the elementary step SiHBr2* + * → SiBr2* + H* on tetragonal WSi2(112) with Si termination was studied in rev-vdW-DF2, where its TS Si···H distance (bond cleavage) equals 1.64 Å, its magnitude of the imaginary frequency at the transition state in the rigid-slab approximation equals 32 cm^-1, its Bader charge on the adsorbate in the transition state (net) equals -0.33 e and its ZPE correction to Ea,fwd equals -0.06 eV.
Within rev-vdW-DF2, hydrogen transfer from adsorbed SiHCl to the Si-terminated HfSi(210) surface (b < c < a setting) to form adsorbed SiCl is found to have a TS Si···H distance (bond cleavage) of 2.13 Å, a magnitude of the imaginary frequency at the transition state in the rigid-slab approximation of 775 cm^-1, a Bader charge on the adsorbate in the transition state (net) of -0.79 e and a ZPE correction to Ea,fwd of -0.08 eV.